[r²SCAN] monoclinic NaAgAu2Ti2O6 [C2/m, #12]: energy of formation = -2.0 eV per atom